Calculated properties

solid C10H24Cl2GeN6 (SMILES CN(C)C(=[N][Ge]([Cl])([Cl])[N]=C(N(C)C)N(C)C)N(C)C), crystal of discrete molecules packed in P21/c, 4 f.u. in the primitive cell | PBE0-D4//rev-vdW-DF2 (remark: the same calculation in rev-vdW-DF2 missed its lab check on differences between like compounds) | enthalpy change on sublimation at 298 K: 118.9 kJ mol⁻¹